Calculated properties

alpha-germanium, (S_Ge + Al_Ge) complex, total spin moment of 0 μB in the +1 charge state and 1 μB in the 0 charge state by r2SCAN (remark: depends on the cell's size; such values missed their lab check) => E_rel (q = +1, from the q = 0 geometry) 0.03 eV, Huang–Rhys factor S for relaxation in charge state +1 from the geometry of charge state 0 1.9, ħΩ (charge +1, +1/0 configuration coordinate) 15 meV, E_rel (q = 0, from the q = +1 geometry) 0.02 eV, Huang–Rhys factor S for relaxation in charge state 0 from the geometry of charge state +1 1.7, ħΩ (charge 0, +1/0 configuration coordinate) 13 meV
wurtzite gallium mononitride, (H_i + S_N) complex, spin magnetic moments of 1 and 0 μB in charge states +1 and 0, respectively, metastable in charge state +1 by DD-r2SCAN (remark: one charge is never the lowest (negative U); the pair isn't bound at some charges) => mass-weighted lattice relaxation ΔQ between the +1 and 0 charge states 1.90 amu^½ Å, maximum atomic displacement between charge states +1 and 0 0.23 Å
initially bare ZrN(100), after adsorbing 28.6 H per nm², 0.84 nm² cell by r2SCAN+rVV10 (remark: a rebuilt layer, which a real surface needn't reach) => number of broken back bonds per cell 12
amorphous Ga2O3, O atom (bonded to 3 Ga; 1.84 Å from the defect) at an O vacancy holding two H (charge +2; as one H on metal and a hydroxyl; the missing O was bonded to 3 Ga; nearest metals Ga at 1.9 Å, Ga at 2.3 Å, Ga at 2.5 Å, Ga at 2.7 Å and Ga at 2.9 Å) by r2SCAN (remark: such values missed their lab check; a learned potential made the glass) => C_Q(¹⁷O) 4.27 MHz, asymmetry parameter η of the electric field gradient tensor 0.19
the reaction Zr(MeCp)2* + H* → Zr(MeCp)* + MeCpH* on Al-terminated D023-ZrAl3(110), MeCpH: 1-methylcyclopentadiene by rev-vdW-DF2 (remark: this method missed its lab check; the saddle is only one stage's, and another may be higher; DFT didn't follow the whole path; an earlier saddle may be higher) => activation barrier from reactants adsorbed at infinite separation 0.72 eV
adsorbed Al(C2H5)3I on the Al/Cu-terminated (001) facet of the η2 phase of CuAl (lattice parameters a > c > b) by r2SCAN+rVV10//rev-vdW-DF2 (remark: the same calculation in rev-vdW-DF2 missed its lab check) => formation energy relative to Al(s), CH4(g), HI(g) and H2(g) 1.57 eV
CH3C(C)CH3* → CH3C(C)CH2* + H* on Al/Ru-terminated RuAl(110) by rev-vdW-DF2 => d_TS(C-H), breaking bond 1.34 Å, magnitude of the imaginary vibrational wavenumber at the saddle point, slab kept rigid 460 cm^-1, net charge on the adsorbate at the saddle point (Bader partitioning) -0.77 e, zero-point energy contribution to the forward activation barrier -0.12 eV
amorphous In-Ga-Zn oxide (In:Ga:Zn = 10:1:1), Zn atom (bonded to 5 O; 3.76 Å from the defect) at an O vacancy holding one H (charge -1; as H on metal; the missing O was bonded to 3 In and 1 Ga; nearest metals In at 1.8 Å, Ga at 1.9 Å, In at 2.4 Å, In at 2.8 Å and In at 3.4 Å) by HSE06 on r2SCAN geometries (remark: such values missed their lab check; a learned potential made the glass; it may ionize in a larger cell; metals trap two of the electrons, and in HSE06 such forms are almost never as stable as charge +1) => ⁶⁷Zn quadrupole coupling C_Q (eQV_zz/h) 11.9 MHz
ZrO2(001) (monoclinic, hydroxylated, 7.5 bridging OH/nm²), band of the bend of OH bonded to two Zr (the 2nd highest in wavenumber of 3 such; 3 modes per cell) at the reacting site before the step O-H* + MoO2Cl2 → O-MoO2Cl* + HCl, 1.1 nm² supercell by rev-vdW-DF2 (remark: such values missed their lab check in r2SCAN+rVV10) => ω_harm (intensity-weighted mean) 674 cm^-1
germanium (space group Fd-3m) with a substitutional vanadium concentration of 1.4×10²¹ atoms/cm³ (3.12 at.%), periodic dopants in the neutral charge state, undoped r2SCAN lattice vectors, spin-orbit effects omitted, bottom of the conduction band taken at L by HSE06 on r2SCAN geometries (remark: not checked against measurements) => depth of the Fermi level below the VBM 0.279 eV, CBM position above E_F 1.304 eV
wurtzite aluminium nitride, (V_N + V_Al) complex, spin magnetic moments of 1 and 0 μB in charge states +1 and 0, respectively, metastable in charge state 0 by DD-r2SCAN => mass-weighted lattice relaxation ΔQ between the +1 and 0 charge states 1.23 amu^½ Å, maximum atomic displacement between charge states +1 and 0 0.12 Å
non-crystalline InGaZnO4 formed by cooling at 3 kelvin per picosecond, Ga atom (bonded to 4 O; 3.96 Å from the defect) at interstitial H (charge +1; as a hydroxyl; nearest metals Ga at 2.4 Å, Zn at 2.5 Å, In at 2.6 Å, In at 3.1 Å and Zn at 3.1 Å) by HSE06 on r2SCAN geometries (remark: such values missed their lab check; a learned potential made the glass) => nuclear quadrupole coupling constant C_Q of ⁷¹Ga 20.5 MHz